PBEsol on HSE06 geometries predicts that Mn on Ga's site next to a vacancy of Ga in wurtzite GaN [P63mc] (charge -2, spin 3/2, about Cs symmetry, nucleus: Ga with 4 N at 1.94 to 1.96 Å, 3.21 Å from the atom with the most spin, mean of 2 alike) (remark: may be spin-contaminated; the isotropic part lacks core polarization) has a Fermi contact term for ⁶⁹Ga of 8.13 MHz and an anisotropic part (A∥ − a_iso)/2 of the ⁶⁹Ga hyperfine interaction of 0.59 MHz.
hybrid DFT (HSE06) gives zinc incorporated on the gallium sublattice next to zinc incorporated on the gallium sublattice in beta-gallium oxide (charge -1, spin 1/2, on the Ga site with 4 O at a mean 1.84 Å and the Ga site with 4 O at a mean 1.84 Å, about Cs symmetry, nucleus: Ga with 6 O at 1.89 to 2.11 Å, 3.54 Å from the atom with the most spin) (remark: the isotropic part lacks core polarization) a Fermi contact term for ⁶⁹Ga of -4.01 MHz and an anisotropic part (A∥ − a_iso)/2 of the ⁶⁹Ga hyperfine interaction of 0.42 MHz.
DD-PBE0 on HSE06 geometries predicts that platinum incorporated on the gallium sublattice in zinc-blende gallium arsenide [F-43m] (charge 0, spin 3/2, about Td symmetry, nucleus: Ga with 4 As at 2.45 to 2.46 Å, 3.99 Å from the atom with the most spin, mean of 12 alike) (remark: the ground state is unsure; the isotropic part lacks core polarization) has a Fermi contact term for ⁶⁹Ga of 19.9 MHz and an anisotropic part (A∥ − a_iso)/2 of the ⁶⁹Ga hyperfine interaction of 2.16 MHz.